compound; symmetry; system; method; remark; result
monoclinic Ga₂S₂Se; Cc, #9; -3% (001) biaxial strain, out-of-plane dimension fixed; r2SCAN meta-GGA; -; "total energy per atom referenced to zero strain 11.32 meV atom⁻¹; avg. in-plane stress (+ = tension) -2.880 GPa"
tetragonal In₂ScYN₄; P4mm, #99; biaxially strained by +2% in the (001) plane; GGA-PBEsol; -; "total energy per atom referenced to zero strain 8.568 meV atom⁻¹; avg. in-plane stress (+ = tension) 5.164 GPa"
rhombohedral AuIr₃; R3̄m, #166; biaxially strained by +1% in the (0001) plane; SevenNet-0 (machine-learned potential); -; "total energy per atom referenced to zero strain 2.805 meV atom⁻¹; avg. in-plane stress (+ = tension) 2.983 GPa"
1T-TiS₂; -; strained +1.2% in shear between [11̄00] and [112̄0]; r2SCAN+rVV10; -; "total energy per atom referenced to zero strain 0.540 meV atom⁻¹; shear component of the stress tensor 0.737 GPa"
In7N2P4As; R3m; -0.75% uniaxial strain along [11-20]; r2SCAN meta-GGA; -; "total energy per atom referenced to zero strain 0.319 meV atom⁻¹; longitudinal stress in uniaxial tension (+) or compression (−) -0.635 GPa"
tetragonal HfBa₂Se₄; I4/mmm, #139; biaxially strained by +1% in the (001) plane; PBEsol+D3(BJ); -; "total energy per atom referenced to zero strain 2.386 meV atom⁻¹; avg. in-plane stress (+ = tension) 1.270 GPa"
monoclinic Mg₃BeSeTeS₂; Cm, #8; -1.6% strain applied along the [010] axis; GGA-PBEsol; -; "total energy per atom referenced to zero strain 1.064 meV atom⁻¹; longitudinal stress in uniaxial tension (+) or compression (−) -0.919 GPa"
chalcopyrite ZnGeAs₂; -; biaxially strained by +1.2% in the (110) plane; GGA-PBEsol; -; "total energy per atom referenced to zero strain 2.853 meV atom⁻¹; avg. in-plane stress (+ = tension) 1.677 GPa"
monoclinic TaLuO₄; P2/c, #13; +0.8% strain applied along the [010] axis; r2SCAN meta-GGA; -; "total energy per atom referenced to zero strain 0.196 meV atom⁻¹; longitudinal stress in uniaxial tension (+) or compression (−) 0.639 GPa"
hexagonal GeC; P6̄m2, #187; biaxially strained by -2% in the (0001) plane; r2SCAN meta-GGA; -; "total energy per atom referenced to zero strain 15.98 meV atom⁻¹; avg. in-plane stress (+ = tension) -10.72 GPa"
Rh2ZnIn; P4/mmm; -1% biaxial strain in the (110) plane; PET-OMat-S (machine-learned potential); -; "total energy per atom referenced to zero strain 2.862 meV atom⁻¹; avg. in-plane stress (+ = tension) -3.056 GPa"
monoclinic BiAlSe; P2₁/m, #11; +1.2% strain applied along the [010] axis; r2SCAN+D3(BJ); -; "total energy per atom referenced to zero strain 0.848 meV atom⁻¹; longitudinal stress in uniaxial tension (+) or compression (−) 0.763 GPa"
SnO2; Pbca; +1.5% biaxial strain in the (001) plane; SevenNet-l3i5 (machine-learned potential); -; "total energy per atom referenced to zero strain 4.100 meV atom⁻¹; avg. in-plane stress (+ = tension) 1.943 GPa"
half-Heusler TiIrAs; F-43m; +0.5% biaxial strain in the (001) plane; r2SCAN meta-GGA; -; "total energy per atom referenced to zero strain 0.519 meV atom⁻¹; avg. in-plane stress (+ = tension) 1.135 GPa"
monoclinic GaIn₅As₂Sb₄; C2, #5; biaxially strained by +1.5% in the (001) plane; GGA-PBEsol; -; "total energy per atom referenced to zero strain 3.425 meV atom⁻¹; avg. in-plane stress (+ = tension) 1.157 GPa"
monoclinic Ti₂LaKO₆; C2/m, #12; +2% strain applied along the [010] axis; r2SCAN meta-GGA; -; "total energy per atom referenced to zero strain 3.231 meV atom⁻¹; longitudinal stress in uniaxial tension (+) or compression (−) 3.051 GPa"
trigonal MgGeN₂; P3m1, #156; -3% strain along the [0001] axis, no transverse cell relaxation; r2SCAN meta-GGA; -; "total energy per atom referenced to zero strain 10.68 meV atom⁻¹; longitudinal stress in uniaxial tension (+) or compression (−) -9.205 GPa"
tetragonal AlAgSe₂; P4̄m2, #115; +1.5% (001) biaxial strain, out-of-plane dimension fixed; PET-OMAD-S (machine-learned potential); -; "total energy per atom referenced to zero strain 4.007 meV atom⁻¹; avg. in-plane stress (+ = tension) 1.742 GPa"
cubic Cs₃TeO₄F; P4̄3m, #215; biaxially strained by -1.5% in the (111) plane; r2SCAN meta-GGA; -; "total energy per atom referenced to zero strain 1.645 meV atom⁻¹; avg. in-plane stress (+ = tension) -0.685 GPa"
K2CaIBr3; Cm; +3% uniaxial strain along [010], other dimensions held; MS0; -; "total energy per atom referenced to zero strain 3.264 meV atom⁻¹; longitudinal stress in uniaxial tension (+) or compression (−) 1.048 GPa"
hexagonal Sn₅Mg; P6̄2m, #189; +2.25% strain applied along the [0001] axis; r2SCAN meta-GGA; doubtful; total energy per atom referenced to zero strain 2.603 meV atom⁻¹
SrAl2O4; C2; +1.5% biaxial strain in the (010) plane, other dimensions held; GGA-PBEsol; -; "total energy per atom referenced to zero strain 3.519 meV atom⁻¹; avg. in-plane stress (+ = tension) 2.674 GPa"
tetragonal PbZnP₂; I4̄2d, #122; +3% (001) biaxial strain, out-of-plane dimension fixed; GGA-PBEsol; -; "total energy per atom referenced to zero strain 17.51 meV atom⁻¹; avg. in-plane stress (+ = tension) 3.725 GPa"
trigonal Mg₅CaP₄; P3̄m1, #164; biaxially strained by +1.6% in the (0001) plane; GGA-PBEsol; -; "total energy per atom referenced to zero strain 4.542 meV atom⁻¹; avg. in-plane stress (+ = tension) 2.195 GPa"